Simulation summary

a tetragonal N5Ti4Zr(001) slab (space group #87) (film 8.7 angstroms in thickness) was studied in PBE, where its density of states within about 0.2 eV of the Fermi level equals 0.477 states/eV per atom.
Within PBEsol, a (11-20) surface slab of AsPTa2 (~10 Å thick) is found to have a density of states within about 0.2 eV of the Fermi level of 0.555 states/eV per atom.
a trigonal MoN2V(10-10) slab (space group #164) (film 4.8 angstroms in thickness) was studied in PBE, where its density of states within about 0.2 eV of the Fermi level equals 0.532 states/eV per atom.
an orthorhombic FeMo(010) slab (space group #67) (film 8.3 angstroms in thickness) was studied in PBEsol, where its density of states within about 0.2 eV of the Fermi level equals 0.901 states/eV per atom, its spin polarisation near the Fermi level equals -11.74 % and its largest spin moment on one atom equals 2.390 μB.
Within LDA, a (100) surface slab of SiTi (about 10 Å thick, with aluminum in place of the outermost silicon) is found to have a density of states within about 0.2 eV of the Fermi level of 0.708 states/eV per atom.
Within rev-vdW-DF2, an orthorhombic GePd2Si(100) slab (space group #31) (film 5.2 angstroms in thickness) is found to have a density of states within about 0.2 eV of the Fermi level of 0.369 states/eV per atom.
an orthorhombic CNb2Te(100) slab (space group #44) (film 6.4 angstroms in thickness) was studied in PBEsol, where its density of states within about 0.2 eV of the Fermi level equals 0.544 states/eV per atom.
a monoclinic NiPd3(001) slab (space group #15) (film 8.8 angstroms in thickness) was studied in LDA, where its density of states within about 0.2 eV of the Fermi level equals 1.808 states/eV per atom, its spin polarisation near the Fermi level equals -56.55 % and its largest spin moment on one atom equals 0.916 μB.
Within LDA, a hexagonal NTa(10-10) slab (space group #194) (film 10.1 angstroms in thickness) is found to have a density of states within about 0.2 eV of the Fermi level of 0.293 states/eV per atom.
Within PBE, an orthorhombic NbO4W(010) slab (space group #65) (film 14.1 angstroms in thickness) is found to have a density of states within about 0.2 eV of the Fermi level of 0.491 states/eV per atom.
an orthorhombic Ga2Ge2ScZr(010) slab (space group #38) (film 3.9 angstroms in thickness) was studied in r²SCAN (remark: doubtful), where its density of states within about 0.2 eV of the Fermi level equals 0.516 states/eV per atom.
Within PBEsol, an orthorhombic IrPtSi2(010) slab (space group #26) (film 6.0 angstroms in thickness) is found to have a density of states within about 0.2 eV of the Fermi level of 0.427 states/eV per atom.
a L12 Ag3In(111) slab (film 12.2 angstroms in thickness) was studied in r2SCAN+SOC, where its density of states within about 0.2 eV of the Fermi level equals 0.351 states/eV per atom.
a trigonal CoNiPd(11-20) slab (space group #156) (film 5.2 angstroms in thickness) was studied in r²SCAN, where its density of states within about 0.2 eV of the Fermi level equals 0.863 states/eV per atom, its spin polarisation near the Fermi level equals -67.80 % and its largest spin moment on one atom equals 2.150 μB.
Within r²SCAN, orthorhombic MoN2Ti3 (space group #44) is found to have a density of states within about 0.2 eV of the Fermi level of 0.664 states/eV per atom.
A (100) surface slab of GeNi (~8 Å thick) was studied in PBE, where its density of states within about 0.2 eV of the Fermi level equals 0.568 states/eV per atom.
A (001) film of Ti3O5 (about 10 Å thick, with V for the outermost Ti) was studied in PBEsol, where its density of states within about 0.2 eV of the Fermi level equals 0.484 states/eV per atom and its spin polarisation near the Fermi level equals 8.11 %.
an orthorhombic MoW4(010) slab (space group #69) (film 6.7 angstroms in thickness) was studied in PBEsol, where its density of states within about 0.2 eV of the Fermi level equals 0.919 states/eV per atom.
The (110) surface of L10 NiPt (space group P4/mmm) (7.7 Å film) was studied in PBE, where its density of states within about 0.2 eV of the Fermi level equals 1.619 states/eV per atom, its spin polarisation near the Fermi level equals -54.77 % and its largest spin moment on one atom equals 0.835 μB.
Within PBEsol, a tetragonal CdHf(110) slab (space group #129) (film 6.4 angstroms in thickness) (remark: doubtful) is found to have a density of states within about 0.2 eV of the Fermi level of 1.171 states/eV per atom.
Within WC, hexagonal close-packed Ir is found to have a density of states within about 0.2 eV of the Fermi level of 1.181 states/eV per atom.
a Heusler FeRu2Sn(110) slab (film 8.7 angstroms in thickness) was studied in WC, where its density of states within about 0.2 eV of the Fermi level equals 1.038 states/eV per atom, its spin polarisation near the Fermi level equals 25.42 % and its largest spin moment on one atom equals 2.857 μB.
A (010) surface slab of B2FeNi (around 7 Å in thickness, indices relative to the ordered structure's axes, outermost Fe exchanged for Mn) was studied in PBE, where its density of states within about 0.2 eV of the Fermi level equals 0.539 states/eV per atom, its spin polarisation near the Fermi level equals -10.24 % and its largest spin moment on one atom equals 3.100 μB.
Within LDA, the (001) surface of CaBi2 (space group Cmcm) (6.8 Å film) is found to have a density of states within about 0.2 eV of the Fermi level of 1.004 states/eV per atom.